Simulation summary

At the PET-OMat-S (machine-learned potential) level, C7Si (R3m) shows a lowest optical-branch frequency at the BZ center (negative for an imaginary mode) of 225.9 cm⁻¹.

At the r²SCAN level, strontium sulphate (No. 141) (lattice parameters set to CaSO₄ values) shows a calculated band-gap energy of 7.34 eV.

At the PET-OMAD-S (machine-learned potential) level, NbAg₄ (No. 87) ((001)-plane biaxial strain: -3%) shows a lowest optical-branch frequency at the BZ center (negative for an imaginary mode) of 120.0 cm⁻¹.

According to r²SCAN, Zr₂VIn₃ (No. 166) (lattice parameters set to Zr₂VAl₃ values) has a lowest optical-branch frequency at the BZ center (negative for an imaginary mode) of 51.90 cm⁻¹.

According to PBE0, Cs₂ThBr₅I (No. 107) (-0.8% [100] uniaxial strain) has a calculated band-gap energy of 5.59 eV.

According to r²SCAN, MnZn3Te4 (P-42m) (-1.6% biaxial strain in the (110) plane) has a volume of 28.8 Å³/atom.

At the r2SCAN+rVV10 level, AgBSe₂ (No. 122) shows a volume of 18.8 Å³/atom.

According to GGA-PBEsol, V₄CN (No. 12) has a compression modulus of 245 GPa.

According to r²SCAN, zirconium(III) nitride (No. 189) ((0001)-plane biaxial strain: +1.2%) has a lowest optical-branch frequency at the BZ center (negative for an imaginary mode) of 124.2 cm⁻¹.

At the r²SCAN level, YPtAuAg (No. 119) (+0.5% [001] uniaxial strain) shows a density of states within about 0.2 eV of the Fermi energy of 0.465 states/eV per atom, a ⟨vF⟩ of 5.125 10⁵ m/s, a ΔE vs. the undeformed cell of -0.002 meV per atom and an axial stress under uniaxial loading (tensile positive) of 0.296 GPa.

According to TM, HfMo2VC4 (I4/mmm) (on the lattice of HfNb2VC4) has a calculated band-gap energy of 0.00 eV.

According to GGA-PBEsol, Ca2OTe (P4/nmm) has a volume of 22.2 Å³/atom.